low-cristobalite SiO2(101) with 4.9 single silanol groups per square nanometre, reaction Fe(CO)5 → Fe(CO)4* + CO (neutral ligand's displacement), surface cell area 1.63 nm² by transition-state theory on HSE06-D3(BJ)//r²SCAN+rVV10 (remark: not checked against measurements) -> log10 of the rate of crossing the barrier in s⁻¹ (from the gas at 1 Torr, per free site, 100 °C) -13.1, log10 of the rate of crossing the barrier in s⁻¹ (from the gas at 1 Torr, per free site, 200 °C) -10.0, log10 of the rate of crossing the barrier in s⁻¹ (from the gas at 1 Torr, per free site, 300 °C) -8.0, log10 of the rate of crossing the barrier in s⁻¹ (from the gas at 1 Torr, per free site, 400 °C) -6.5, log10 of the rate constant of crossing the barrier in s⁻¹ (from the adsorbed state, 100 °C) -8.2, log10 of the rate constant of crossing the barrier in s⁻¹ (from the adsorbed state, 200 °C) -3.6
individual Sb adatom at the Ir(111) B-step with triangular microfacets by r²SCAN+rVV10 (remark: not checked against measurements; the program warned about an electronic state) -> adsorption energy at the step's foot, from the free atom (negative if bound) -5.476 eV
surface reaction N(CH3)2(a) → CH3NCH2(a) + H(a) on the Si termination of Mo3Si(110) in the presence of 11.8 preadsorbed Si atoms per nm², 1.35 nm² surface supercell by rev-vdW-DF2 (remark: this method missed its lab check on clean surfaces' barriers; the surface itself rearranges; the barrier may be too low, as DFT didn't follow the whole path) -> activation barrier from the adsorbed reactant 1.50 eV, reverse activation barrier from the separately adsorbed products 1.45 eV
Mo (molybdenum) (Im-3m), Ar randomly substituted for Mo, 6.0 defects per 100 lattice sites by LDA on PBEsol geometries -> density of states at the Fermi level 0.64 states/(eV atom)
4H-SiC (P63mc), C on Si's site next to Cl on C's site, 4H polytype, charge +2, spin 1/2, on the hexagonal site of Si and the quasi-cubic site of C, about Cs symmetry, nucleus: Si with 4 C at 1.87 to 1.91 Å, 2.61 Å from the atom with the most spin, mean of 2 alike by r²SCAN on HSE06 geometries (remark: the isotropic part lacks core polarization) -> isotropic ²⁹Si hyperfine coupling a -58.8 MHz, axial ²⁹Si hyperfine coupling b (A∥ = a + 2b) -3.58 MHz
gaseous NCO, name: the neutral radical of the isocyanato ligand by G0W0@ωB97X-D3(BJ)//ωB97X-D3(BJ) (remark: not checked against measurements) -> binding energy of occupied level 1 (counted from the highest, with levels of like energy grouped) 12.1 eV, binding energy of occupied level 2 (counted from the highest, with levels of like energy grouped) 12.6 eV, binding energy of occupied level 3 (counted from the highest, with levels of like energy grouped) 13.5 eV, binding energy of occupied level 4 (counted from the highest, with levels of like energy grouped) 15.1 eV, binding energy of occupied level 5 (counted from the highest, with levels of like energy grouped) 15.8 eV, binding energy of occupied level 6 (counted from the highest, with levels of like energy grouped) 16.4 eV
C2H5(ads) → CH3(ads) + CH2(ads) on C54-TiSi2(131), Si/Ti-terminated, Miller indices referred to axes a < b < c by harmonic transition-state theory on r²SCAN+rVV10//rev-vdW-DF2 (remark: the same calculation in rev-vdW-DF2 missed its lab check on barriers) -> log10 of the forward rate constant in s⁻¹ (200 °C) 2.7, log10 of the forward rate constant in s⁻¹ (300 °C) 4.7, log10 of the forward rate constant in s⁻¹ (400 °C) 6.1, log10 of the backward rate constant in s⁻¹ (300 °C, per site at unit coverages) 1.8
rutile titanium dioxide (P42/mnm), Ti monovacancy (VTi), spin-polarized, total moment 0 μB at charge state -2 and 1 μB at charge state -3, not the lowest-energy structure but a metastable one at charge state -3 by DFT (r2SCAN) (remark: one charge is never the lowest (negative U); one charge would lose its carrier to a band; depends on the cell's size; such energies were too low in their lab check) -> vertical photoionization energy (electron release from charge -3) 0.21 eV